Calculated properties

- Ge1 Hf1 O4 (space group P-42_1m, #113): PW91 electron effective mass 0.43 mₑ
- ZnCdCuO3 (space group P4mm): rev-vdW-DF2 average volume per atom 13.0 Å3/atom